Within optB88-vdW//rev-vdW-DF2, the bond scission of adsorbed CH3CH that gives CH2CH* and H* on nickel (111) (remark: not checked against measurements) is found to have a reaction energy (each species adsorbed separately) of -0.01 eV.